Formula; Space group; System; Method; Result
Ta3NbN4; P-6m2; -; r2SCAN meta-GGA; enthalpy of formation -1.34 eV atom⁻¹
Ga3AlSbAs3; P3m1; -; HSE06 hybrid DFT; "elastic constant C33 149.5 GPa; elastic constant C44 34.38 GPa; Poisson's ratio νH in the Hill approximation 0.240; theoretical Vickers hardness (Hv, empirical model) 6.325 GPa; polycrystalline longitudinal sound velocity 4.971 km/s; transverse wave speed cT in a polycrystalline solid 2.906 km/s"
SbBiTeSe2; Cm; -; DFT-LDA; lowest Γ-point phonon frequency excluding acoustic modes (imaginary reported as negative) 38.39 1/cm
AcGaF6; R-3m; P = 4 GPa; HSE06 hybrid DFT; theoretical E_gap 8.79 eV
AgGaI4; I-4; -; DFT (PBEsol); bulk modulus 8 GPa
Ba2BeN2; I4/mmm; -; DFT (PBEsol); mean atomic volume 19.8 Å3/atom
Mg6CdO7; Immm; -; DFT (PBEsol); "orientationally averaged effective hole mass (harmonic average) 1.867 mₑ; VRH shear modulus G 104.3 GPa; polycrystalline Young's modulus (Hill) 256.2 GPa; Poisson's ratio νH in the Hill approximation 0.228; polycrystalline longitudinal sound velocity 8.193 km/s"
LiVS3; Cm; -; r2SCAN meta-GGA; theoretical direct band gap 1.355 eV